r2SCAN+D3(BJ)-ATM+SOC gives SnHg3Se4 (I-42m) (remark: doubtful: it includes the strain energy of another functional's geometry) a formation energy per atom of -0.21 eV per atom.
HSE06 gives a (100) slab of CaFeIrP2 (I-4m2) (5.8 Å slab) (remark: doubtful: it includes the strain energy of another functional's geometry) a surface energy per unit area of 1.64 J m⁻².
PBEsol gives Mn3FePdNi5 (Pmm2) a formation energy per atom of 0.03 eV per atom.
CAM-B3LYP predicts that TiGeO4 (Pmc21) has a computed widest band gap in the vicinity of the Fermi level of 7.732 eV and a computed HOMO-LUMO gap of 7.732 eV.
mBEEF predicts that In3GaAl2N4P2 (C2) has a DOS within ~0.4 eV of E_F of 0.062 states/eV per atom.
LDA predicts that neutral V_B (site 1 of 2) in Ga4B2As5Sb (P3m1) (periodic cell with 36 atoms) has a cell spin magnetic moment of 0.972 μ_B and a maximum local spin moment of 0.070 μ_B.
BLYP gives Ta2Ru3Co3 (P-4m2) a DOS within ~0.4 eV of E_F of 1.121 states/eV per atom.
HSE06 predicts that a (10-10) slab of Cs2CaCdI6 (P-3m1) (21.4 Å slab) has an IP of 6.15 eV.
r2SCAN+D3(BJ) gives Se_Sb in SrCdSbBr (R-3m) (1-in-8 replacement) an a-axis length of 4.777 Å, a cell parameter along the c axis of 38.31 Å, a mean distance between the dopant and its 7 nearest neighbours of 3.097 Å and a relative change in volume per atom of -0.838 %.
PBEsol predicts that neutral V_Se (site 2 of 2) in Pb3SSe2 (P21/m) (24-atom host supercell, chemical potentials taken from the elemental phases) has an E_form of 2.21 eV.
HSE06 gives UIrSi3 (I4mm) a DOS within ~0.2 eV of E_F of 0.333 states/eV per atom, a spin polarization ratio near the Fermi energy of 24.34 % and a maximum local spin moment of 2.169 μ_B.
PET-MAD-S 1.6 (machine-learned potential) predicts that Ti4C2SnPb (P2/m) has a transverse elastic wave velocity in the polycrystal of 3.193 km s⁻¹ and a θ_D from elastic constants of 422.9 K.